Simulation summary

r2SCAN meta-GGA gives GaAlAs₂ (space group Cm, no. 8) a shortest interatomic distance d_min of 2.450 angstrom.
PBE+rVV10L predicts that the (0001) surface of 4H-Ag (space group P63/mmc) (16.5 Å film) has a mean density of states in a window of roughly ±0.2 eV centred on EF of 0.295 states/eV per atom.
DFT-LDA gives a substitutional Si impurity at the Al site (SiAl) in CsCl-type ruthenium aluminide (1 in every 16 substituted) a substitution energy of -0.6 eV.
DFT (PBE) gives the (110) rock-salt sodium chloride surface (t_film = 15.8 Å) an ionization potential of 6.2 eV. When NaCl (Fm-3m) is measured, the ionisation energy is 8.54 eV (photoelectric threshold).
DFT (PBE) predicts that neutral Ge on the Si site (GeSi) in SiGe (space group P3̄m1, no. 164) (Si-rich environment, 36 atoms per supercell) (remark: doubtful) has an E_form of -0.1 eV.
DFT (PBE) predicts that the (112̄0) Zn₃GeO₄ surface (space group R3m, no. 160) (t_film = 5.1 Å) has an ionization potential of 5.8 eV.
PET-OMAD-S (machine-learned potential) predicts that the (100) B27 titanium monosilicide surface (t_film = 12.9 Å) has a surface energy per unit area of 2.5 J/m^2.
r²SCAN+SOC predicts that the (112̄0) NaSn₂As₂ surface (space group R3̄m, no. 166) (t_film = 8.1 Å) has a mean density of states in a window of roughly ±0.2 eV centred on EF of 0.523 states/eV per atom.